compound	case	functional	remark	result
α-cristobalite SiO2(101) with 4.9 single silanols per nm²	band of the Si-O stretch of OH bonded to Si (mixed with the motion of the slab's own bonds; 4 modes per cell) at the reacting site before the step Mg-O-H* + HfCl4 → Mg-O-HfCl3* + HCl (earlier: MgCp2 binds at O-H and loses Cp as CpH, then H2O replaces the grafted group's Cp with OH, releasing CpH), 1.6 nm² cell	rev-vdW-DF2	not checked against measurements; other bonds also changed, which the equation doesn't show	surface-normal component of the infrared intensity per cell 310 km/mol
($\bar{1}$11) facet of monoclinic HfO$_2$ hydroxylated to 2.3 terminal and 2.3 bridging OH sites per nm²	band of the bend of SiH bonded to Hf and two O (mixed with the antisymmetric Hf-O stretch of O bonded to three Hf and Si; wag of H bonded to Hf and Si; one mode per cell) at the reacting site after the step O-H* + SiH3(NSi2H6) → O-SiH3* + disilazane, computational cell 1.3 nm² in area	r²SCAN+rVV10	not checked against measurements; the product may have lower forms; less sure, as it couples to atoms that were held	surface-normal component of the infrared intensity per cell 0.3 km/mol
otherwise H-saturated Si(110) surface	band of the Si-H stretch of SiH bonded to Ge and two Si (one mode per cell) beside the reacting site before the step SiHCl3(g) → SiHCl2* + Cl* (at two bonded surface atoms (bare Ge and bare Ge)), computational cell 1.3 nm² in area	PBEsol	not checked against measurements; rough, from few k-points	I$_{IR}$ per cell (in-plane, x + y) 60 km/mol
amorphous InGaZnO$_4$ surface carrying 6.9 × 10¹⁴ OH/cm²	band of the Si-O stretch of O bonded to Ga and Si (one mode per cell) at the reacting site after the step O-H* + Si(OEt)4 → O-Si(OEt)3* + EtOH, computational cell 1.2 nm² in area	rev-vdW-DF2	not checked against measurements; one small patch, and a learned potential made the glass; the product may have lower forms	surface-normal component of the infrared intensity per cell 110 km/mol
adsorbate-free Mo(110)	band of the C-H stretch of CH3 bonded to Al and Mo (the higher in wavenumber of 2 such; one mode per cell) at the reacting site after the step AlHMe2 → AlMe2* + H*, computational cell 1.1 nm² in area	r²SCAN+rVV10	not checked against measurements; the product may have lower forms	surface-normal component of the infrared intensity per cell 2.1 km/mol
bare β-Si3N4(0001)	band of the rock of CH3 bonded to C (mixed with the rock of CH3 bonded to N; rock of CH2 bonded to C and N; the highest in wavenumber of 3 such; 2 modes per cell) at the reacting site after the step Hf(NEtMe)4 → Hf(NEtMe)3* + NEtMe*, 1.5 nm² cell	r²SCAN+rVV10	not checked against measurements; the product may have lower forms	surface-normal component of the infrared intensity per cell 6.3 km/mol
hydroxylated m-ZrO$_2$(001) with 7.5 bridging OH/nm²	band of the antisymmetric deformation of CH3 bonded to Si (6 modes per cell) at the reacting site after the step O-H* + SiMe3(NMe2) → O-SiMe3* + HNMe2, computational cell 1.1 nm² in area	PBEsol	not checked against measurements; the product may have lower forms; rough, from few k-points	I$_{IR}$ per cell (in-plane, x + y) 7.8 km/mol
Si0.5Ge0.5(100), with OH on each dimer's Si and H on its Ge, on alternate sides of the row	band of the torsion of OH bonded to Si (2 modes per cell) at the reacting site after the step O-H* + MoO2Cl2 → O-MoO2Cl* + HCl, 1.2 nm² cell	PBEsol	not checked against measurements; one random arrangement of the alloy; the product may have lower forms; rough, from few k-points	I$_{IR}$ per cell (in-plane, x + y) 110 km/mol
Ge(100)-2×1 saturated with one SH and one H per dimer (SH groups aligned on one side of the row)	band of the S-H stretch of SH bonded to Ge (one mode per cell) at the reacting site before the step S-H* + SiMe3(NMe2) → S-SiMe3* + HNMe2, computational cell 1.3 nm² in area	r²SCAN+rVV10	not checked against measurements	surface-normal component of the infrared intensity per cell 0.0 km/mol
bare Ir(111)	band of the wag of NH2 bonded to two Ir (the lower in wavenumber of 2 such; one mode per cell) at the reacting site after the step N2H4 → NH2* + NH2* (N2H4 dissociates at its N-N bond), 1.0 nm² cell	PBEsol	not checked against measurements; the product may have lower forms	surface-normal component of the infrared intensity per cell 0.0 km/mol
adsorbate-free Cu(111)	band of the rock of CH2 bonded to C and S (mixed with the rock of CH3 bonded to C; one mode per cell) at the reacting site after the step EtSH → SEt* + H* (EtSH dissociates at a bond to H), computational cell 0.9 nm² in area	PBEsol	not checked against measurements; the product may have lower forms	surface-normal component of the infrared intensity per cell 1.4 km/mol
hydroxylated hexagonal La2O3(0001), with 10.0 OH per nm²	band of the Hf-O stretch of OH bonded to Hf and two La (mixed with the skeletal bend at La bonded to eight O; bend of OH bonded to three La; one mode per cell) at the reacting site before the step O-H* + O-HfCl3* → (O)2HfCl2* + HCl (earlier: HfCl4 binds at O-H and loses Cl as HCl), 1.2 nm² cell	r²SCAN+rVV10	not checked against measurements; one of several forms of this termination	surface-normal component of the infrared intensity per cell 2.4 km/mol
amorphous Al2O3 with 7.2 OH per nm²	band of the bend of OH bonded to Al (mixed with the Al-O stretch of O bonded to two Al and Hf; one mode per cell) at the reacting site after the step O-H* + HfCl4 → O-HfCl3* + HCl, 1.1 nm² cell	PBEsol	not checked against measurements; one small patch, and a learned potential made the glass; other bonds also changed, which the equation doesn't show; the product may have lower forms; rough, from few k-points	I$_{IR}$ per cell (in-plane, x + y) 35 km/mol
O-capped TiN(111), 1 ML O at next-layer N sites, H on one O in three	band of the antisymmetric Ti-O stretch of O bonded to Si and three Ti (2 modes per cell) at the reacting site after the step O-H* + SiMe3(NMe2) → O-SiMe3* + HNMe2, computational cell 0.9 nm² in area	rev-vdW-DF2	not checked against measurements; an idealized termination; the product may have lower forms; less sure, as it couples to atoms that were held	surface-normal component of the infrared intensity per cell 0.0 km/mol
adsorbate-free W(110)	band of the S-C stretch of CH2 bonded to C and S (one mode per cell) at the reacting site after the step EtSH → SEt* + H* (EtSH dissociates at a bond to H), computational cell 1.1 nm² in area	r²SCAN+rVV10	not checked against measurements; the product may have lower forms	surface-normal component of the infrared intensity per cell 0.3 km/mol
OH-terminated 4H-SiC(0001) (one OH per surface Si atom)	band of the Si-O stretch of OH bonded to Mo and Si (2 modes per cell) at the reacting site after the step O-H* + MoO2Cl2 → O-MoO2Cl* + HCl, computational cell 1.0 nm² in area	r²SCAN+rVV10	not checked against measurements; an idealized termination; the product may have lower forms	surface-normal component of the infrared intensity per cell 20 km/mol